Calculated properties

Crystal, System, Theory, Remark, Result
gaseous CBr2I2, name: dibromodiiodomethane, ωB97M-V//ωB97X-D3(BJ), -, positive-ion energy change on relaxing from the neutral's geometry (ion undergoes rearrangement) -0.31 eV; anion relaxation energy (E_relaxed − E_neutral geometry) -0.68 eV
gaseous InH2(NEt2), name: (diethylamido)dihydridoindium, ωB97M-V//ωB97X-D3(BJ), -, energy change of the cation on relaxation from the neutral geometry -0.56 eV
gaseous Ge2, name: digermanium, ωB97M-V//ωB97X-D3(BJ), -, energy change of the cation on relaxation from the neutral geometry -0.01 eV; anion relaxation energy (E_relaxed − E_neutral geometry) -0.04 eV
gaseous Mn(CO)3, name: tricarbonylmanganese, ωB97M-V//ωB97X-D3(BJ), -, energy change of the cation on relaxation from the neutral geometry -0.52 eV
gaseous TiF4(py), name: tetrafluoro(pyridine)titanium, ωB97M-V//ωB97X-D3(BJ), -, ΔE for relaxation of the cation from the neutral geometry to a weakly bound fragment complex -0.61 eV; adiabatic minus vertical energy of the anion (relaxed anion is a loose complex of fragments) -0.75 eV
gaseous CHF=CH, name: 2-fluorovinyl radical, ωB97M-V//ωB97X-D3(BJ), -, positive-ion energy change on relaxing from the neutral's geometry (ion undergoes rearrangement) -2.01 eV; anion relaxation energy (E_relaxed − E_neutral geometry) -0.58 eV
gaseous Ge(iPr)Cl3, name: trichloro(isopropyl)germane, ωB97M-V//ωB97X-D3(BJ), -, energy change of the cation on relaxation from the neutral geometry -0.85 eV
gaseous La(tBu)Cl2, name: (tert-butyl)dichlorolanthanum, ωB97M-V//ωB97X-D3(BJ), -, positive-ion energy change on relaxing from the neutral's geometry (ion undergoes rearrangement) -0.81 eV; anion relaxation energy (E_relaxed − E_neutral geometry) -0.09 eV
gaseous CoCl2(PMe3), name: dichloro(trimethylphosphine)cobalt, ωB97M-V//ωB97X-D3(BJ), spin-contaminated, energy change of the cation on relaxation from the neutral geometry -0.59 eV
gaseous InCl(NH3), name: amminechloroindium, ωB97M-V//ωB97X-D3(BJ), -, energy change of the cation on relaxation from the neutral geometry -0.54 eV
gaseous RuBr(CO)3, name: bromotricarbonylruthenium, ωB97M-V//ωB97X-D3(BJ), -, energy change of the cation on relaxation from the neutral geometry -1.03 eV; anion relaxation energy (E_relaxed − E_neutral geometry) -0.19 eV
gaseous GaMe2(NiPr2), name: (diisopropylamido)dimethylgallium, ωB97M-V//ωB97X-D3(BJ), -, energy change of the cation on relaxation from the neutral geometry -0.58 eV
gaseous CrO2, name: chromium dioxide, ωB97M-V//ωB97X-D3(BJ), spin-contaminated, energy change of the cation on relaxation from the neutral geometry -0.44 eV
gaseous SeHEt, name: ethylhydridoselenium, ωB97M-V//ωB97X-D3(BJ), -, energy change of the cation on relaxation from the neutral geometry -0.03 eV
gaseous MoCp(OH), name: (cyclopentadienyl)(hydroxo)molybdenum, ωB97M-V//ωB97X-D3(BJ), -, energy change of the cation on relaxation from the neutral geometry -0.22 eV; anion relaxation energy (E_relaxed − E_neutral geometry) -0.02 eV
gaseous Mo(CO)(PF3), name: carbonyl(trifluorophosphine)molybdenum, ωB97M-V//ωB97X-D3(BJ), a ground state's spin is unsure, energy change of the cation on relaxation from the neutral geometry -0.75 eV
gaseous FeCpMe(CO), name: carbonyl(cyclopentadienyl)(methyl)iron, ωB97M-V//ωB97X-D3(BJ), a ground state's spin is unsure, energy change of the cation on relaxation from the neutral geometry -0.31 eV
gaseous HfCl2(NEtMe), name: dichloro(ethylmethylamido)hafnium, ωB97M-V//ωB97X-D3(BJ), -, positive-ion energy change on relaxing from the neutral's geometry (ion undergoes rearrangement) -0.49 eV; anion relaxation energy (E_relaxed − E_neutral geometry) -0.07 eV